Computed values

PtSn₂V₂S₁₀ in P-3m1, no. 164; r2SCAN+D3(BJ) (remark: doubtful: the average over energy may be far from the value at the Fermi level itself, and can even change the other way); DOS within ~0.4 eV of EF: 0.342 states/eV per atom